DFT results

## PdNiGeSi (Pmn21)
GGA-PBE results
mean density of states in a window of roughly ±0.2 eV centred on EF: 0.275 states/eV per atom

## GeSiCSn (P3m1), (11-20) face, slab thickness = 5.6 Å
GGA-PBE results
mean density of states in a window of roughly ±0.2 eV centred on EF: 0.349 states/eV per atom

## hcp Pb (P63/mmc), (10-10) face, slab thickness = 12.0 Å
GGA-PBEsol results
mean density of states in a window of roughly ±0.2 eV centred on EF: 0.577 states/eV per atom

## MnVO4 (Cmmm), (100) face, slab thickness = 6.3 Å
GGA-PBEsol results
mean density of states in a window of roughly ±0.2 eV centred on EF: 0.411 states/eV per atom
spin polarisation of the electronic states near the Fermi level: -27.26 %
maximum local spin moment: 2.602 μ_B

## CoAgIr (Imm2), (100) face, slab thickness = 6.7 Å
GGA-PBE results
mean density of states in a window of roughly ±0.2 eV centred on EF: 1.231 states/eV per atom
maximum local spin moment: 2.111 μ_B

## PbHfNP (R3m), two-dimensional crystal, layer count 3
GGA-PBEsol results
mean density of states in a window of roughly ±0.2 eV centred on EF: 0.383 states/eV per atom

## Y2Pd2Pb (P4/mbm)
r2SCAN+rVV10 results
remark: doubtful
mean density of states in a window of roughly ±0.2 eV centred on EF: 0.503 states/eV per atom

## SiPb (P63mc)
LDA results
remark: doubtful
mean density of states in a window of roughly ±0.2 eV centred on EF: 0.097 states/eV per atom